With LDA, we obtain for the (010) surface of Mg2CdSe3 [Cc] (19.0 Å film) (remark: doubtful: it includes the strain energy of another functional's geometry) a specific surface energy of 0.55 J/m².
With r2SCAN, we obtain for the Al2Ir3Mn (10-10) surface [P-3m1] (7.3 Å film) (remark: doubtful) a work function of 4.80 eV.
With r2SCAN+D3(BJ), we obtain for sulfur substituting for oxygen (4-fold site) in VBiMg2O6 [Cmcm] (1 in 24) a substitution energy E_sub of 3.30 eV.
With SCAN+rVV10, we obtain for ordered CdS0.375Se0.625 [P3m1] a calculated widest DOS gap near the Fermi level EF of 1.015 eV and a calculated electronic gap between occupied and empty levels of 1.015 eV.
Calculations on a neutral C vacancy (site 1 of 2) in Ti5NbC2N4 [P3m1] (48-atom cell, from the pure elements) with HSE06 (remark: doubtful: it includes the strain energy of another functional's geometry) yield an E_f of 1.19 eV.
With HSE06, we obtain for a neutral As vacancy (site 4 of 6) in InAl3PAs3 [P3m1] (48-atom cell, from the pure elements) (remark: doubtful: it includes the strain energy of another functional's geometry) an E_f of 4.72 eV.
With PBEsol, we obtain for UCaLiF8 [I-4] a largest on-site spin moment of 0.855 Bohr magnetons.
With r2SCAN+SOC, we obtain for K2HfNbO6 [Fm-3m] a DOS within ~0.4 eV of EF of 0.483 states/eV per atom.
With CHGNet 0.3.0 (machine-learned potential), we obtain for MnFe2F8 [I-42m] (remark: not the ground state) a volume per atom of 11.9 Å³ per atom.
Calculations on Ga2Al3O8 [C2/m] with PBEsol yield a DOS within ~0.4 eV of EF of 0.385 states/eV per atom, a Hill shear modulus of 80.39 GPa, an E_VRH of 210.1 GPa, a polycrystalline Poisson's ratio ν (Hill average) of 0.307, a vL (polycrystal) of 7.960 km s⁻¹ and a polycrystalline transverse sound velocity of 4.201 km s⁻¹.
Calculations on BiGaNi2TiHf [Fdd2] with SevenNet-l3i5 (machine-learned potential) yield a ΔEf of -0.42 eV atom⁻¹.
Calculations on B2 RhSm with HSE06 yield a DOS within ~0.2 eV of EF of 1.433 states/eV per atom, a near-EF spin polarization of 77.06 % and a largest on-site spin moment of 5.737 Bohr magnetons.
Calculations on Li2GeSO2 [Cc] with r2SCAN yield a ΔEf of -1.62 eV atom⁻¹.
Calculations on V3Nb3C4 [Amm2] with HSE06 yield a bulk modulus B0 of 285 GPa.
Calculations on RhMnTiGe [F-43m] with PBEsol yield a lowest optical phonon frequency at Γ (imaginary shown as negative) of 216.8 cm-1.
Calculations on Ga2V5C3 [R-3m] with r2SCAN+SOC yield a DOS within ~0.4 eV of EF of 0.533 states/eV per atom.
With PBEsol+SOC, we obtain for FeLa2LiO6 [R-3] (remark: not the ground state) a largest on-site spin moment of 2.290 Bohr magnetons and a largest absolute orbital contribution to an atom's magnetic moment of 0.001 Bohr magnetons.
Calculations on the (010) surface of ZrSb [Cmcm] (15.6 Å film) with r2SCAN+SOC (remark: doubtful: it includes the strain energy of another functional's geometry) yield a specific surface energy of 0.92 J/m².
Calculations on aluminum substituting for germanium in Ni2FeGeO6 [R3] (1 in 4) with HSE06 (remark: doubtful: the cell isn't fully relaxed) yield a DOS within ~0.4 eV of EF of 0.064 states/eV per atom, a near-EF spin polarization of 99.99 %, a net spin magnetisation per cell of 31 Bohr magnetons and a largest on-site spin moment of 4.145 Bohr magnetons.
Calculations on the RuMoNb3 (010) surface [Cmcm] (16.1 Å film) with vdW-DF-cx (remark: doubtful: it includes the strain energy of another functional's geometry) yield a specific surface energy of 3.36 J/m².
With PBEsol+DMFT, we obtain for a film with its surfaces parallel to the (110) planes of PtRhMnMg (about 9 Å thick) a max. long-lived d moment (PM state) of 4.017 Bohr magnetons and a largest unscreened (instantaneous) d-shell local moment of 4.106 Bohr magnetons.
With TM, we obtain for the TaLaN2O (010) surface [P2_1/m] (5.8 Å film) (remark: doubtful: it includes the strain energy of another functional's geometry) a specific surface energy of 1.20 J/m².
With r2SCAN, we obtain for aluminum substituting for germanium in Pd4LaGe2 [P4_2/mnm] (1 in 8) a DOS within ~0.4 eV of EF of 0.512 states/eV per atom.
With r2SCAN, we obtain for Al5PtCo4 [P4/mmm] (remark: without LO-TO splitting) a highest phonon wavenumber at q = 0 (without LO–TO splitting) of 423 cm-1.